Simulation summary

Task: estimate the DFT-r2SCAN result for RaGa(BO3)F2 in P63/m.
Answer: mean Bader charge (Ra) 1.76 e, mean Bader charge (Ga) 2.04 e, mean Bader charge (B) 2.42 e, mean Bader charge (O) -1.52 e and mean Bader charge (F) -0.83 e

Q: What does r2SCAN+rVV10 give for La8GeP3Te4 in R-3m?
A: The mean Bader basin volume (La) is 23.7 Å³, the mean Bader basin volume (Ge) is 36.3 Å³, the mean Bader basin volume (P) is 33.8 Å³ and the mean Bader basin volume (Te) is 42.2 Å³.

Q: What does DFT-HSE06 give for NiAu2F8 in P21/c?
A: The theoretical band gap is 3.86 eV.

Task: estimate the DFT-HSE06 result for BaCeO3 in Imma.
Answer: theoretical band gap 4.12 eV
Experimentally, BaCeO3 (perovskite, Pnma) has a band gap of 3.2 eV.

Task: estimate the DFT-r2SCAN result for AuP3 in Pmmn.
Answer: electrons per atom (filled shells, Au 5d) 9.5, band centre from the Fermi level (filled shells, Au 5d) -5.12 eV, electrons per atom (filled shells, P 3p) 3.5 and band centre from the Fermi level (filled shells, P 3p) -5.11 eV

Q: What does r2SCAN+rVV10 give for Cs3Bi2 in C2/c?
A: The electrons per atom (filled shells, Cs 5p) is 6.0, the band centre from the Fermi level (filled shells, Cs 5p) is -9.90 eV, the electrons per atom (filled shells, Bi 6s) is 1.8, the band centre from the Fermi level (filled shells, Bi 6s) is -10.10 eV, the electrons per atom (filled shells, Bi 6p) is 4.1 and the band centre from the Fermi level (filled shells, Bi 6p) is -1.34 eV.

Task: estimate the DFT-r2SCAN result for Eu(BH4)3 in Fm-3c.
Answer: electron density of states mass 16 m_e, effective density of conduction states at 300 K 1.5e+21 per cm³, distance to the next conduction band of its spin 3.90 eV, hole mass 2.6 m_e, hole density of states mass 3.8 m_e and effective density of valence states at 300 K 1.8e+20 per cm³

Task: estimate the r2SCAN+U result for sodium cobalt phosphate in P21/c.
Answer: mean Bader charge (Na) 0.89 e, mean Bader charge (Co) 1.43 e, mean Bader charge (P) 3.87 e and mean Bader charge (O) -1.55 e

Q: What does DFT-r2SCAN give for monoclinic Cu2SiS3 in Cc?
A: The bulk modulus is 88 GPa.

Q: What does r2SCAN+rVV10 give for NaP15 in P-1?
A: The elastic constant (C11) is 41.8 GPa, the elastic constant (C12) is 30.1 GPa, the elastic constant (C13) is 9.4 GPa, the elastic constant (C22) is 126 GPa, the elastic constant (C23) is 10.8 GPa and the elastic constant (C33) is 31.3 GPa.

Task: estimate the r2SCAN+rVV10 result for Ba2IrN in I-42d.
Answer: interband ε2 (3 eV) 4.9 and interband ε2 (5 eV) 3.4

Task: estimate the DFT-r2SCAN result for Ca3Ni6Ge2 in Im-3m.
Answer: energy of formation -0.33 eV/atom

Task: estimate the DFT-r2SCAN result for IrPtB in Fdd2.
Answer: electrons per atom (filled shells, Ir 5d) 7.8, band centre from the Fermi level (filled shells, Ir 5d) -3.80 eV, electrons per atom (filled shells, Pt 5d) 8.9, band centre from the Fermi level (filled shells, Pt 5d) -3.61 eV, electrons per atom (filled shells, B 2p) 2.5 and band centre from the Fermi level (filled shells, B 2p) -5.51 eV

Q: What does DFT-r2SCAN give for V5FeRu2 in I4/mmm?
A: The volume is 13.0 Å³/atom.

Task: estimate the DFT-r2SCAN result for Sc6As2Te3S in C2/m.
Answer: resistivity times mean free path along worst axis 56.3 ×10⁻¹⁶ Ω m²

Q: What does DFT-r2SCAN give for Ba2Pd4PtSb3 in P-4m2?
A: The states at Fermi level with spin-orbit coupling is 0.59 per eV per atom.

Task: estimate the r2SCAN+U+rVV10 result for CsZn2MnI8 in R-3.
Answer: plasma frequency 0.86 eV, rms Fermi velocity 1.13 ×10⁵ m/s, resistivity times mean free path 85.6 ×10⁻¹⁶ Ω m², lowest plasma frequency 0.51 eV, highest plasma frequency 1.00 eV and resistivity times mean free path along best axis 68.7 ×10⁻¹⁶ Ω m²

Task: estimate the DFT-r2SCAN result for Mg2Pd4Cu3 in C2/m.
Answer: permittivity at 633 nm (ε1) -8.1 and permittivity at 633 nm (ε2) 15

Task: estimate the DFT-r2SCAN result for Ca3ZnGa3Ge2 in P-62m.
Answer: mean Bader charge (Ca) 1.34 e, mean Bader charge (Zn) -0.46 e, mean Bader charge (Ga) -0.30 e and mean Bader charge (Ge) -1.34 e

Task: estimate the DFT-HSE06 result for K14In4O13 in P21/c.
Answer: theoretical least direct gap 3.31 eV and theoretical band gap with spin-orbit coupling 3.31 eV

Q: What does DFT-r2SCAN give for Sr2NiPtAl4 in Amm2?
A: The absorption of a small sphere in water (400 to 700 nm) is 25 μm²/μm³ and the absorption of a small sphere in water (700 to 1350 nm) is 6.9 μm²/μm³.

Q: What does r2SCAN+rVV10 shifted to the HSE06 gap give for K2PbHfTe4 in P2/m?
A: The refractive index at long wavelengths is 3.01, the electronic permittivity is 9.03, the refractive index at 589 nm is 4.30, the birefringence at long wavelengths is 0.589, the birefringence at 589 nm is 2.658 and the onset of direct absorption at 1 per μm is 1.26 eV.

Q: What does DFT-r2SCAN give for SrAuZnSn2 in I-4m2?
A: The reflectance (450 nm) is 59 %, the reflectance (550 nm) is 58 %, the reflectance (633 nm) is 51 % and the reflectance (650 nm) is 50 %.

Task: estimate the DFT-r2SCAN result for Sr3Sn2S7 in Pbam.
Answer: r2SCAN gap without the coupling 0.76 eV